DFT results

Formula & Symmetry & System & Theory & Remark & Conduction-band effective mass [mₑ] \\
\hline
Ga₅AlN₆ & Cm & biaxial ε∥ = +4.5%, (100) plane & GGA-PBE & - & 0.14 \\
Sr2AlTaO6 & P4/mmm & -0.75% biaxial strain in the (110) plane & GGA-PBEsol & doubtful & 0.40 \\